DFT results

Mg5Se4Te (space group R3m) by BEEF-vdW => electron effective mass m* 0.20 mₑ
TlGa2Al3As6 (space group P3m1) by HISS => electron effective mass m* 0.12 mₑ
NaCdClBr2 (space group P21/m) by DFT-r2SCAN => electron effective mass m* 0.38 mₑ
KSr2O6I (space group R-3) by DFT (LDA) => electron effective mass m* 0.63 mₑ